| formula | system | method | remark | result |
|---|---|---|---|---|
| the aqueous cleavage of the Si-H bond of SiH(GeH3)(OH)-H (a cluster model of SiGe) by HF2⁻ | 3 further explicit waters, etchant at 1 mol/L, associative path | ωB97M-V/SMD//B3LYP-D4 | this method missed its lab check | ΔG of the reactant complex vs. separated reactants (25 °C) 20.1 kJ mol⁻¹; first transition-state free energy referenced to the reactants at infinite separation (silicon–fluorine bond formation, 25 °C) 57.8 kJ mol⁻¹; Gibbs free energy of the intermediate (adduct) relative to the separated reactants at 25 °C 26.8 kJ mol⁻¹; ΔG_TS2 (Si-H breaking + H transfer, T = 25 °C, relative to the free reactants) 55.3 kJ mol⁻¹; G_rel of the product complex (25 °C, reference: infinitely separated reactants) -90.2 kJ mol⁻¹ |
| aqueous cleavage of the Si-N bond of SiCl(OH)2-NHSiH3 (a cluster model of nitride with leftover Cl) by F⁻ with NH4⁺ | 3 additional explicit water molecules, 1 M preassociated etchant, associative pathway | PBE0-D3(BJ)/SMD//B3LYP-D4 | this method missed its lab check | ΔG of the reactant complex vs. separated reactants (25 °C) 1.7 kJ mol⁻¹; first transition-state free energy referenced to the reactants at infinite separation (silicon–fluorine bond formation, 25 °C) 33.2 kJ mol⁻¹; G(first intermediate, adduct) − G(separated reactants) at 25 °C -8.9 kJ mol⁻¹; Gibbs energy ΔG of transition state 2 (transfer of hydrogen) relative to the infinitely separated reactants at 25 °C 46.8 kJ mol⁻¹; relative Gibbs energy of the adduct INT2 (25 °C, separated reactants as zero) 14.1 kJ mol⁻¹; Gibbs free energy change at 25 °C from the isolated reactants to the third transition state (transfer of hydrogen) 18.2 kJ mol⁻¹ |
| aqueous Si–N bond cleavage in Si(OH)₃-NHSi(NH₂)₃ (Si3N4 cluster model) by H2O with the assistance of H₃PO₄ | associative attack at 1 molar etchant, with 3 more water molecules included explicitly | ωB97M-V/C-PCM//B3LYP-D4 | this method missed its lab check | ΔG of the reactant complex vs. separated reactants (25 °C) -18.3 kJ mol⁻¹; first transition-state free energy referenced to the reactants at infinite separation (silicon–oxygen bond formation, 25 °C) 27.1 kJ mol⁻¹; G(first intermediate, adduct) − G(separated reactants) at 25 °C 23.8 kJ mol⁻¹; relative Gibbs energy of the adduct INT2 (25 °C, separated reactants as zero) 50.4 kJ mol⁻¹; Gibbs free energy change at 25 °C from the isolated reactants to the third transition state (transfer of hydrogen) 44.1 kJ mol⁻¹; free energy of adduct intermediate IM3 with respect to the isolated reactants at 25 °C 29.3 kJ mol⁻¹ |
| Si-H bond oxidation by aqueous ClO⁻ (SiGe cluster model SiH₂(GeH₃)-H) | with 3 extra water molecules treated explicitly, 1 mol L⁻¹ etchant, oxidation via a multistep mechanism | LC-ωPBE-D3(BJ)/SMD//B3LYP-D4 | this method missed its lab check | ΔG of the reactant complex vs. separated reactants (25 °C) 31.1 kJ mol⁻¹; first transition-state free energy referenced to the reactants at infinite separation (silicon–oxygen bond formation, 25 °C) 52.1 kJ mol⁻¹; Gibbs free energy of the intermediate (adduct) relative to the separated reactants at 25 °C 47.9 kJ mol⁻¹; free energy of the second transition state with respect to the isolated reactants, H–O bond making, Si–H bond breaking and O–Cl bond breaking, 25 °C 119.9 kJ mol⁻¹; G_rel of the product complex (25 °C, reference: infinitely separated reactants) -368.3 kJ mol⁻¹ |
| aqueous cleavage of the Si-H bond of Si-H at a corner of a ten-atom cage cut from silicon and capped with H, as on a (111) face (a cluster model of silicon) by NH2O⁻ | associative attack at 1 molar etchant, with 3 more water molecules included explicitly | r2SCAN-D4/SMD//B3LYP-D4 | this method missed its lab check | ΔG of the reactant complex vs. separated reactants (25 °C) 23.0 kJ mol⁻¹; first transition-state free energy referenced to the reactants at infinite separation (silicon–oxygen bond formation, 25 °C) 33.9 kJ mol⁻¹; G(first intermediate, adduct) − G(separated reactants) at 25 °C 8.0 kJ mol⁻¹; Gibbs free energy change ΔG on going from the separated reactants to the second TS (Si–H scission) at 25 °C 98.4 kJ mol⁻¹; Gibbs free energy change at 25 °C from the separated reactants to the second intermediate, with the bond broken and a new group bonded to the central atom 74.5 kJ mol⁻¹; Gibbs free energy change at 25 °C from the isolated reactants to the third transition state (transfer of hydrogen) 75.2 kJ mol⁻¹ |
| cleavage of the Ge–O bond by HF in water for the Ge(OH)₃-OSiH₃ cluster model of oxidized SiGe | without additional explicit water molecules, etchant 1 mol L⁻¹, associative route | ωB97M-V/SMD//B3LYP-D4 | this method missed its lab check | ΔG of the reactant complex vs. separated reactants (25 °C) 6.8 kJ mol⁻¹; relative Gibbs energy of TS1 (Ge-F bond forming and H transfer, 25 °C, separated reactants taken as zero) 68.9 kJ mol⁻¹; G(first intermediate, adduct) − G(separated reactants) at 25 °C -12.0 kJ mol⁻¹; Gibbs energy ΔG of transition state 2 (transfer of hydrogen) relative to the infinitely separated reactants at 25 °C 70.1 kJ mol⁻¹; relative Gibbs energy of the adduct INT2 (25 °C, separated reactants as zero) 6.3 kJ mol⁻¹; ΔG(separated reactants → Ge-O cleavage TS3) at 25 °C 7.5 kJ mol⁻¹ |
| aqueous cleavage of the Si-Ge bond of Si(OH)-Ge at a corner of a ten-atom cage cut from silicon and capped with H, as on a (111) face, with Si elsewhere (a cluster model of SiGe) by OH⁻ | microsolvated by 3 additional H2O, c(etchant) = 1 mol/L, direct path without an adduct | PBE0-D3(BJ)/SMD//B3LYP-D4 | this method missed its lab check | ΔG of the reactant complex vs. separated reactants (25 °C) -20.3 kJ mol⁻¹; G_rel(TS1) for Si-O formation, Si-Ge scission and H transfer (T = 25 °C, separated reactants = 0) 48.0 kJ mol⁻¹; Gibbs free energy of the intermediate (bond cleaved, new group on the central atom) relative to the separated reactants at 25 °C -8.0 kJ mol⁻¹; Gibbs energy ΔG of transition state 2 (transfer of hydrogen) relative to the infinitely separated reactants at 25 °C 8.9 kJ mol⁻¹; G_rel of the product complex (25 °C, reference: infinitely separated reactants) -47.9 kJ mol⁻¹ |
| aqueous cleavage of the Ge-O bond of GeH2(GeH3)-OH (a cluster model of germanium) by OH⁻ | associative attack at 1 molar etchant, with 3 more water molecules included explicitly | r2SCAN-D4/SMD//B3LYP-D4 | this method missed its lab check | ΔG of the reactant complex vs. separated reactants (25 °C) 8.2 kJ mol⁻¹; relative Gibbs energy of TS1 (Ge-O bond forming and H transfer, 25 °C, separated reactants taken as zero) 33.8 kJ mol⁻¹; Gibbs free energy of the intermediate (adduct) relative to the separated reactants at 25 °C 29.8 kJ mol⁻¹; G(TS2) − G(separated reactants) for Ge–O bond breaking with H transfer at 25 °C 34.9 kJ mol⁻¹; G_rel of the product complex (25 °C, reference: infinitely separated reactants) 8.3 kJ mol⁻¹ |
| reaction of H₃PO₄ with SiF₃–OSi(OH)₃ (model compound for SiO₂) that cleaves the Si–O linkage in aqueous solution | without additional explicit water molecules, etchant 1 mol L⁻¹, associative route | LC-ωPBE-D3(BJ)/SMD//B3LYP-D4 | this method missed its lab check | ΔG of the reactant complex vs. separated reactants (25 °C) 9.9 kJ mol⁻¹; first transition-state free energy referenced to the reactants at infinite separation (silicon–oxygen bond formation, 25 °C) 17.8 kJ mol⁻¹; G(first intermediate, adduct) − G(separated reactants) at 25 °C 8.0 kJ mol⁻¹; relative Gibbs energy of the adduct INT2 (25 °C, separated reactants as zero) 45.0 kJ mol⁻¹; ΔG(separated reactants → Si-O cleavage TS3) at 25 °C 57.4 kJ mol⁻¹; G_rel of the product complex (25 °C, reference: infinitely separated reactants) 35.1 kJ mol⁻¹ |
| neutral Al–As bond hydrolysis in Al(OH)₂(H₂O)–AsH₂ (AlAs cluster model) in water | hydrolysis in pure H₂O, 3 explicit waters in addition to the reactants | ωB97M-V/C-PCM//B3LYP-D4 | this method missed its lab check; includes the metal's uptake of water; the metal may hold too few waters | ΔG of the reactant complex vs. separated reactants (25 °C) -23.2 kJ mol⁻¹; free energy of TS1 with respect to the isolated reactants, Al-As rupture, 25 °C 18.4 kJ mol⁻¹; free energy of intermediate INT relative to the separated reactants, cleaved bond and no new ligand other than water on the metal, 25 °C 7.4 kJ mol⁻¹; G_rel of the product complex (25 °C, reference: infinitely separated reactants) -79.7 kJ mol⁻¹ |
| the aqueous cleavage of the Al-O bond of AlCl2(H2O)-OAl(OH)2(H2O) (a cluster model of Al2O3) by HF2⁻ | 3 further explicit waters, etchant at 1 mol/L, a path on which the metal first binds the new group | LC-ωPBE-D3(BJ)/SMD//B3LYP-D4 | this method missed its lab check; includes the metal's uptake of water; the metal may hold too few waters; forms with a further bridge, which can be much lower, were left out | ΔG of the reactant complex vs. separated reactants (25 °C) -28.5 kJ mol⁻¹; relative Gibbs energy of TS1 (Al-F bond forming and H transfer, 25 °C, separated reactants taken as zero) -3.3 kJ mol⁻¹; ΔG of the first intermediate (bond unbroken, new non-aqua ligand on the metal) vs. separated reactants at 25 °C -53.9 kJ mol⁻¹; ΔG‡ of TS2 (Al–F bond making with H transfer, 25 °C) measured from the separated reactants -23.5 kJ mol⁻¹; ΔG(separated reactants → Int2) at 25 °C, with the bond still intact and a new ligand other than water on the metal -68.3 kJ mol⁻¹; ΔG(separated reactants → Al-O cleavage TS3) at 25 °C -35.5 kJ mol⁻¹ |
| TiF₃-NH₂ + H₃PO₄ reaction in water (Ti–N cleavage, cluster model of an oxidized Ti nitride surface) | 1 M etchant, 3 more waters treated explicitly, bond from the metal to the incoming group forms first | PBE0-D3(BJ)/SMD//B3LYP-D4 | this method missed its lab check; includes the metal's uptake of water; the metal may hold too few waters | ΔG of the reactant complex vs. separated reactants (25 °C) -89.7 kJ mol⁻¹; first transition-state free energy referenced to the reactants at infinite separation (titanium–oxygen bond formation, 25 °C) -66.2 kJ mol⁻¹; ΔG of the first intermediate (bond unbroken, new non-aqua ligand on the metal) vs. separated reactants at 25 °C -76.2 kJ mol⁻¹; Gibbs energy ΔG of transition state 2 (transfer of hydrogen) relative to the infinitely separated reactants at 25 °C -66.2 kJ mol⁻¹; ΔG(separated reactants → Int2) at 25 °C, with the bond still intact and a new ligand other than water on the metal -110.7 kJ mol⁻¹; Gibbs free energy of TS3 (Ti-N bond cleavage and H transfer) relative to the separated reactants at 25 °C -64.7 kJ mol⁻¹ |
| cleavage of the Si–N bond of the silicon nitride cluster model Si(NHSiH₃)₃-NH₂ by NH₃ in aqueous solution | associative attack at 1 molar etchant, with 3 more water molecules included explicitly | ωB97M-V/C-PCM//B3LYP-D4 | this method missed its lab check | ΔG of the reactant complex vs. separated reactants (25 °C) 32.1 kJ mol⁻¹; relative Gibbs energy of TS1 (Si-O bond forming and H transfer, 25 °C, separated reactants taken as zero) 76.3 kJ mol⁻¹; G(first intermediate, adduct) − G(separated reactants) at 25 °C 73.9 kJ mol⁻¹; Gibbs energy ΔG of transition state 2 (transfer of hydrogen) relative to the infinitely separated reactants at 25 °C 78.5 kJ mol⁻¹; relative Gibbs energy of the adduct INT2 (25 °C, separated reactants as zero) 11.1 kJ mol⁻¹; ΔG‡ for Si-N bond formation via TS3 measured from the separated reactants at 25 °C 76.6 kJ mol⁻¹ |
| reaction of HF with the hafnium silicate model compound Hf(OSiH₃)₂(OH)-OSiH₃ to break the Hf–O bond under aqueous conditions | 1 M etchant, 3 more waters treated explicitly, bond from the metal to the incoming group forms first | LC-ωPBE-D3(BJ)/SMD//B3LYP-D4 | this method missed its lab check; includes the metal's uptake of water; the metal may hold too few waters; forms with a further bridge, which can be much lower, were left out | ΔG of the reactant complex vs. separated reactants (25 °C) -55.3 kJ mol⁻¹; first transition-state free energy referenced to the reactants at infinite separation (hafnium–fluorine bond formation, 25 °C) -8.3 kJ mol⁻¹; ΔG of the first intermediate (bond unbroken, new non-aqua ligand on the metal) vs. separated reactants at 25 °C -83.4 kJ mol⁻¹; ΔG(TS2, 3 H transfers) vs. separated reactants at 25 °C -55.8 kJ mol⁻¹; ΔG(separated reactants → Int2) at 25 °C, with the bond still intact and a new ligand other than water on the metal -58.1 kJ mol⁻¹; ΔG(separated reactants → Hf-O cleavage TS3) at 25 °C -21.4 kJ mol⁻¹ |
| aqueous cleavage of the Si-O bond of Si(OSiH3)2(O⁻)-OSiH3 (a cluster model of SiO2 in an alkali) by water | associative pathway in pure water, 3 extra explicit H2O | r2SCAN-D4/SMD//B3LYP-D4 | this method missed its lab check | ΔG of the reactant complex vs. separated reactants (25 °C) -25.8 kJ mol⁻¹; relative Gibbs energy of TS1 (Si-O bond forming and H transfer, 25 °C, separated reactants taken as zero) 43.3 kJ mol⁻¹; Gibbs free energy of the intermediate (adduct) relative to the separated reactants at 25 °C 1.9 kJ mol⁻¹; Gibbs free energy change ΔG on going from the separated reactants to the second TS (Si–O scission) at 25 °C 26.5 kJ mol⁻¹; G_rel of the product complex (25 °C, reference: infinitely separated reactants) -15.8 kJ mol⁻¹ |
| aqueous cleavage of the Si-Si bond of Si(OH)-Si at a corner of a ten-atom cage cut from silicon and capped with H, as on a (111) face (a cluster model of silicon) by acid hydrolysis with H3O⁺ | microsolvated by 3 additional H2O, c(etchant) = 1 mol/L, direct path without an adduct | ωB97M-V/C-PCM//B3LYP-D4 | this method missed its lab check; probably too high, as the hydronium must stay beside the bond | ΔG of the reactant complex vs. separated reactants (25 °C) 33.7 kJ mol⁻¹; Gibbs energy at 25 °C of the activated complex (forming Si···O, breaking Si···Si, transfer of 3 H) minus that of the isolated reactants 176.5 kJ mol⁻¹; G_rel of the product complex (25 °C, reference: infinitely separated reactants) -27.2 kJ mol⁻¹ |